compound & space group & system & method & ionization potential [eV] \\
\hline
(110)-oriented tetragonal Al$_2$GeSe surface & I$\bar{4}$2d, tetragonal & slab thickness = 8.1 Å & SOGGA & 4.91 \\
(11$\bar{2}$0)-oriented hexagonal CaZnOS surface & P6$_3$mc, hexagonal & slab thickness = 3.7 Å & r²SCAN & 5.63 \\
SrAg2S2 & P-3m1 & (0001) surface, 20.7 Å film & LAK & 4.77 \\
(100)-oriented tetragonal Ba$_2$MgS$_2$I$_2$ surface & I4/mmm, tetragonal & slab thickness = 12.4 Å & r²SCAN & 4.54 \\